Simulation summary

Compound & Symmetry & Case & Functional & Remark & Result \\
\hline
YAG (YAG) & Ia-3d & Na interstitial ($\mathrm{Na_{i}}$) & r2SCAN with HSE06 band edges & a lower state may be missing; a further charge may be stable & highest stable charge 1 e; lowest stable charge 0.00 e \\
α-quartz silica & - & complex of Si-site P and Si-site As ($\mathrm{P_{Si}}$–$\mathrm{As_{Si}}$), charge +1, spin 1/2, about C1 symmetry, nucleus: O with 1 P at 1.52 Å and 1 As at 2.01 Å, 2.01 Å from the atom with the most spin & r2SCAN on HSE06 geometries & this charge is never the stable one; in a test radical the isotropic part was over 25% off the all-electron value & isotropic ¹⁷O hyperfine coupling a -171 MHz; axial ¹⁷O hyperfine coupling b (A∥ = a + 2b) -38.0 MHz \\